Compound & Symmetry & Case & Functional & Remark & Formation energy [eV/atom] & lab value \\
\hline
Pb2SbNbO6 & Pmm2 & - & DFT-r2SCAN & - & -1.80 & - \\
YGaAl$_2$N$_4$ & Pm & - & MACE-MPA-0 (machine-learned potential) & - & -1.10 & - \\
GeC$_2$O$_6$ & C222 & - & PW91 & doubtful: it includes the strain energy of another functional's geometry & -0.89 & - \\
ZnS$_2$O$_5$ & Pbcn & - & DFT-PBE & doubtful: it includes the strain energy of another functional's geometry & -1.14 & - \\
InLiO & P-42m & - & DFT-PBEsol & - & -0.96 & - \\
WSiC2 & P3m1 & P3m1 order with 38% unlike pairs & DFT-PBE & doubtful: it includes the strain energy of another functional's geometry & 0.25 & - \\
Sn$_4$S$_3$Se$_2$Te$_3$ & Pm & - & PBE+D3(BJ) & - & -0.29 & - \\
Pb$_2$SnTiS$_6$ & Pmm2 & - & rVV10 & - & -0.73 & - \\
Pb$_5$C$_4$Ge & R3m & - & PET-OMat-S (machine-learned potential) & doubtful: it includes the strain energy of another functional's geometry & 1.35 & - \\
WMoO$_6$ & Imma & - & AM05 & doubtful: it includes the strain energy of another functional's geometry & -2.04 & - \\
TaCoAs & Pnma & - & DFT-PBE & - & -0.41 & - \\
Au2Ag3In3 & Pmm2 & - & DFT-PBEsol & - & -0.08 & - \\
Au4Ga4SSe7 & P3m1 & - & r²SCAN+D3(BJ) & - & -0.15 & - \\
TaNbGe2 & R-3m & - & DFT-PBE & - & 0.01 & - \\
AgCu$_2$Sn & Pm & - & DFT (LDA) & - & 0.03 & - \\
rock-salt lanthanum arsenide & Fm$\bar{3}$m & - & SevenNet-0 (machine-learned potential) & - & -1.57 & formation enthalpy -73 kcal/mol (NaCl structure) \\
PbGe$_2$SiSe$_5$ & Cm & - & MACE-MPA-0 (machine-learned potential) & - & -0.22 & - \\
Sn$_2$Pt$_2$S$_7$Se & P3m1 & - & rev-vdW-DF2 & - & -0.46 & - \\
SrAl2ZrO6 & P4/mmm & - & RPBE & doubtful: it includes the strain energy of another functional's geometry & -2.64 & - \\
GeSi15 & Amm2 & - & AM05 & doubtful: it includes the strain energy of another functional's geometry & 0.01 & - \\
PbSi$_2$CGe$_2$ & Imm2 & - & DFT-PBEsol & - & 0.44 & - \\
K$_2$PdNi$_3$O$_6$ & C2/m & - & PBE+U & - & -1.19 & - \\
As$_2$PBr & P3m1 & - & DFT (LDA) & doubtful: it includes the strain energy of another functional's geometry & -0.11 & - \\
VWO$_5$ & Amm2 & - & DFT-PBE & doubtful: it includes the strain energy of another functional's geometry & -2.20 & - \\
Ge7SSe3Te3 & Cm & - & PET-OMat-S (machine-learned potential) & - & -0.15 & - \\
ZrSnP$_2$I$_2$ & Pm & - & PBE+D3(BJ) & - & -0.49 & - \\
Tl$_2$SbBi & P4/mmm & - & PBE+D3(BJ) & - & 0.01 & - \\
C15 HfW2 & Fd-3m & - & DFT (LDA) & - & -0.15 & - \\
Pb4SSeTe2 & P3m1 & - & DFT-PBE & - & -0.36 & - \\
Pb$_5$Cl$_2$Br$_8$ & P4/n & - & DFT-PBE & - & -1.08 & - \\
Sr$_3$BPO$_3$ & P6$_3$/mmc & - & DFT-PBE & - & -2.32 & - \\
IrCoAl$_2$ & Fm$\bar{3}$m & - & DFT-PBEsol & - & -0.76 & - \\